{"formula": "LiUSiO5", "sg": "C2/c", "xc": "r2SCAN+U shifted to the HSE06 gap", "n(589 nm) for E ⊥ bc": 1.80, "refractive index at 589 nm for light polarized along b": 1.82, "refractive index along the c axis at 589 nm": 1.87}
{"formula": "Ba₆Pd₂Ag", "sg": "P-31m", "xc": "r2SCAN meta-GGA", "Pd quadrupolar coupling magnitude [MHz]": 7.03, "position of the highest-frequency peak in the palladium NQR spectrum [MHz]": 2.11, "electric field gradient Vzz at Ag [×10²¹ V/m²]": -0.21, "silver electric field gradient (EFG) asymmetry parameter": 0.00}
{"formula": "C₁₄H₁₅N₃S", "sg": "P-1", "xc": "r2SCAN+rVV10", "average net Bader charge per C atom [e]": 0.11, "average net Bader charge per H atom [e]": 0.11, "average net Bader charge per N atom [e]": -1.02, "average net Bader charge per S atom [e]": -0.07}
{"formula": "CaIn", "sg": "I4/mmm", "xc": "r2SCAN meta-GGA", "avg. Bader vol. (Ca) [Å³]": 15.9, "avg. Bader vol. (In) [Å³]": 40.6}
{"formula": "TlMo(AsO₄)₂", "sg": "P-1", "xc": "r2SCAN+U", "convex hull distance ΔE_hull [meV atom⁻¹]": 46, "density ρ [g cm⁻³]": 5.09, "formation energy per atom including spin-orbit coupling [eV per atom]": -1.476}
{"formula": "Zn₂Pd₃O₈", "sg": "C2/m", "xc": "r2SCAN meta-GGA", "r2SCAN band gap without spin-orbit coupling [eV]": 1.25}
{"formula": "SrCrZr₂N₄", "sg": "Cmcm", "xc": "HSE06 hybrid DFT", "calculated band gap [eV]": 0.0}
{"formula": "Ti2Pd8Sb", "sg": "C2/m", "xc": "r2SCAN meta-GGA", "volume-normalised absorption cross-section of a small spherical particle in water over 400–700 nm [μm²/μm³]": 12, "volume-normalised absorption cross-section of a small spherical particle in water over 700–1350 nm [μm²/μm³]": 4.7}
{"formula": "NaCoZnH₆", "sg": "P312", "xc": "r2SCAN meta-GGA", "Co 3d PDOS per atom integrated over occupied states": 8.0, "centroid of the occupied Co 3d PDOS (E_VBM = 0) [eV]": -0.95, "Zn 3d PDOS per atom integrated over occupied states": 10, "centroid of the occupied Zn 3d PDOS (E_VBM = 0) [eV]": -6.06, "H 1s PDOS per atom integrated over occupied states": 1.4, "centroid of the occupied H 1s PDOS (E_VBM = 0) [eV]": -3.54}
{"formula": "Mg₆PtBi₂", "sg": "P-62m", "xc": "r2SCAN meta-GGA", "volume-normalised absorption cross-section of a small spherical particle in water over 400–700 nm [μm²/μm³]": 14, "volume-normalised absorption cross-section of a small spherical particle in water over 700–1350 nm [μm²/μm³]": 6.0}
{"formula": "struvite-type KMgAsO₄·6H₂O", "xc": "r2SCAN meta-GGA", "r2SCAN band gap without spin-orbit coupling [eV]": 4.78}
{"formula": "Mg₃RhAu₂Ga₃", "sg": "P-62m", "xc": "r2SCAN meta-GGA", "bulk modulus B0 [GPa]": 92}